DFT results

r2SCAN molecular dynamics run on initially bare β-Si3N4(10-10), then modified (added HF: 0.8 per nm²), recoil ejection of SiF from the surface, kick along the outward normal to the group SiF as a whole, which has 3 Si-N bonds to the surface and whose Si lies 1.58 Å below the highest atom, 1.32 nm² cell at 0 K, one trajectory after a recoil of 15.37 eV finished: SiF restoring force (t = 6.87 fs) = 8.58 eV/Å, SiF restoring force (t = 14.23 fs) = 9.80 eV/Å, SiF restoring force (t = 24.31 fs) = 5.50 eV/Å, SiF restoring force (t = 37.81 fs) = 2.29 eV/Å, SiF restoring force (t = 52.81 fs) = 1.88 eV/Å, SiF restoring force (t = 72.31 fs) = 0.83 eV/Å